First-principles data

SiC (carborundum) [F-43m], Si-site B at the 30° C-core Shockley partial, Burgers vector 1/6⟨112⟩, line along ⟨110⟩, glide plane (111), core structure: glide set, with its core atoms paired along the line, one defect per 12.3 Å of line; HSE06 on r²SCAN geometries (remark: not checked against measurements); most stable charge state at the dislocation core with the Fermi level at mid-gap -1 e; stable q (bulk site, EF − EV = Eg/2) -1 e; (+1/0) transition level above the bulk valence band maximum for the defect at the dislocation core 0.75 eV; (0/-1) transition level above the bulk valence band maximum for the defect at the dislocation core 0.86 eV; ε(0/-1) − E_VBM in the bulk 0.39 eV
an extra Sc atom in fluorosilicate glass (SiOF) with 7% F, Fermi level at mid-gap; DFT (r2SCAN) (remark: not checked against measurements; the glass is a bond-switching model); equilibrium charge state 1 e
an extra Ni atom in amorphous AlN, Fermi level at mid-gap; PBEsol on r²SCAN geometries (remark: not checked against measurements; a learned potential made the glass); equilibrium charge state 0.00 e
an extra Ag atom in porous organosilicate glass (SiCOH) with two methyl groups to three Si, Fermi level at mid-gap; DFT (r2SCAN) (remark: not checked against measurements; the glass is a bond-switching model); equilibrium charge state 1 e